orthorhombic Ir4YSrC4 [F222] was studied in LDA (remark: doubtful: it includes the strain energy of another functional's geometry), where its formation enthalpy equals 0.11 eV atom⁻¹. Within GFN1-xTB (tight binding), WZ indium phosphide (-1.6% uniaxial strain parallel to [1-100]) is found to have a frequency of the lowest Γ-point optical mode (negative values denote imaginary frequencies) of 45.11 cm^-1. Within MACE-MPA-0+D3(BJ) (machine-learned potential), trigonal Mo2S3Se [P-3m1] is found to have a V/N of 18.4 Å3/atom. tetragonal HfFe2PbO6 [P4/mmm] (pressurized to 6 GPa) was studied in SCAN (remark: doubtful), where its maximum local spin moment equals 2.127 μ_B.